{"formula": "Sc2AlGaSiO8", "sg": "Cm", "xc": "GGA-PBEsol", "mixing energy relative to Sc2Ga2SiO8 and Sc2Al2SiO8 in the C2/m structure [meV/atom]": 2.617}
{"formula": "ordered W0.5Mo0.5S0.5Se1.5", "sg": "P3m1", "case": "neutral Se vacancy (V(Se)) (site 2 of 3), 24-atom cell", "xc": "PBE+D3(BJ)", "average outward movement of the atoms coordinating the defect site [Å]": -0.065, "maximum displacement of a host atom from its unrelaxed position [Å]": 0.079}
{"formula": "rock-salt HfC", "sg": "Fm-3m", "case": "(001) surface, 9.3 Å film", "measured": "HfC (phase not stated): mean surface energy = 1.825 J/m² (1773 K, multiphase equilibrium)", "xc": "GGA-PBEsol", "surface energy per unit area [J/m²]": 1.98}
{"formula": "NiFe", "sg": "R-3m", "case": "(10-10) surface, 3.6 Å film", "xc": "GGA-PBEsol", "average nearest-neighbor distance ⟨d_NN⟩ [Å]": 2.379, "geometric slab thickness excluding atomic radii [Å]": 2.670, "shortest interatomic contact [Å]": 2.369}